First-principles data

Task: estimate the r2SCAN result for Ru8Co in I4/mmm.
Answer: mass density 11.52 g cm⁻³, average nearest-neighbor distance 2.621 angstrom, unit-cell parameter a 9.557 angstrom, cell parameter along the c axis 2.739 angstrom and average Ru-site bond length (8 nearest neighbors) 2.640 angstrom

Task: estimate the HSE12s result for YScO3 in Pnma (-3% uniaxial strain along [001]).
Answer: strong-absorption onset (α = 10 μm⁻¹) 7.062 eV, power reflection coefficient at 589 nm 10.80 %, refractive index at 589 nm 1.979, optical extinction coefficient at a wavelength of 589 nm 0.000, refractive index at 193 nm 2.444 and optical extinction coefficient at a wavelength of 193 nm 0.000

Q: What does rSCAN give for rhombohedral Se in No. 148 (external pressure of 4.5 GPa) (remark: doubtful)?
A: The average electron effective mass is 0.39 mₑ.

Task: estimate the optB88-vdW result for the Mg-Sc-Co compound MgSc$_4$Co$_5$ in No. 123 (remark: doubtful: it includes the strain energy of another functional's geometry).
Answer: ΔE$_f$ -0.34 eV/atom

Task: estimate the LDA result for SnSeTe in No. 12 (biaxial ε$_∥$ = -0.5%, (100) plane).
Answer: volume per atom 27.0 A^3/atom

Q: What does LDA give for Sn$_3$Nb$_2$SSe$_9$ in No. 156 (biaxial ε$_∥$ = +3%, (0001) plane)?
A: The calculated E$_g$ is 0.00 eV.

Task: estimate the r2SCAN0 result for Ga2Al4AsBi5 in P3m1 (+2% biaxial strain in the (11-20) plane) (remark: doubtful).
Answer: calculated direct band gap 0.600 eV

Task: estimate the r2SCAN result for yttrium lutetium tantalum oxide (Y$_3$Lu$_3$Ta$_2$O$_{14}$) in No. 5 (+3.6% shear, axes [010] and [001]).
Answer: calculated E$_g$ 3.86 eV

Q: What does LDA give for C$_4$S$_6$ in No. 14 (external pressure of 6 GPa)?
A: The calculated E$_g$ is 0.92 eV.

Task: estimate the PBEsol result for TiSi$_3$C$_4$ in No. 38 (remark: doubtful).
Answer: directionally averaged hole effective mass (harmonic mean) 1.317 mₑ

Task: estimate the BLYP result for a 2D slab of cadmium bromide (CdBr$_2$) (uniaxial strain of +2% in the sheet plane, transverse to the shortest primitive vector, no Poisson relaxation).
Answer: calculated E$_g$ 2.87 eV

Q: What does r2SCAN give for RbNa2Tl3I6 in C2/m?
A: The ΔE$_f$ is -1.26 eV/atom.

Q: What does vdW-DF-cx give for the W-Co-Al compound WCo$_4$Al in No. 216?
A: The volume per atom is 11.5 A^3/atom.

Q: What does PBEsol give for the Fe-Cu compound Fe$_3$Cu$_2$ in No. 166 (remark: not the ground state)?
A: The mass density is 9.185 g cm⁻³, the average nearest-neighbor distance is 2.427 angstrom, the unit-cell parameter a is 2.454 angstrom, the cell parameter along the c axis is 30.64 angstrom and the average Fe-site bond length (12 nearest neighbors) is 2.453 angstrom.

Task: estimate the WC result for CuAl2-type Cr$_2$B (+2% biaxial strain parallel to (001), zero out-of-plane strain).
Answer: N(E) within ~0.2 eV of E$_F$ 0.954 states/eV per atom

Q: What does mTASK give for MnSTe in No. 216 (remark: doubtful: the gap is so narrow that the bands may be crossed or inverted)?
A: The calculated direct band gap is 0.055 eV.